Simulation summary

Q: What does harmonic transition-state theory on RPBE//rev-vdW-DF2 give for H loss from adsorbed CH3CH2OH to give CH3CH2O* and H* on Mo(110) after preadsorption of 2.3 C5H5 per nm² (surface cell area 1.75 nm²) (remark: any barrier to entering the layer is left out)?
A: The log10 of the probability of reaction per impinging gas molecule at 300 °C, provided the layer does not block it is -8.7.